DFT results

DFT (r2SCAN) predicts that an In atom (bonded to 6 O; 3.94 Å from the defect) at an O vacancy holding two H (charge +2; as one H on metal and a hydroxyl; the missing O was bonded to 2 In and 2 Ga; nearest metals Ga at 1.9 Å, In at 2.2 Å, In at 2.3 Å, Ga at 3.3 Å and Ga at 3.5 Å) in indium gallium oxide (amorphous, 2 In per 1 Ga) (remark: such values missed their lab check, which had only other elements; a learned potential made the glass) has a ¹¹⁵In nuclear quadrupole coupling constant (C_Q) of 302 MHz and a quadrupole asymmetry parameter η of 0.37.
LAK on r²SCAN geometries predicts that an In atom (bonded to 6 O; 2.83 Å from the defect) at interstitial H (charge -1; as a hydroxyl; nearest metals Zn at 2.4 Å, In at 2.5 Å, Zn at 2.7 Å, In at 2.8 Å and In at 3.0 Å) in amorphous indium gallium zinc oxide with an atomic ratio of In:Ga:Zn = 4:1:1 (remark: such values missed their lab check, which had only other elements; a learned potential made the glass; it may ionize in a larger cell; metals trap two of the electrons, and in HSE06 such forms are almost never as stable as charge +1) has a ¹¹⁵In nuclear quadrupole coupling constant (C_Q) of 190 MHz.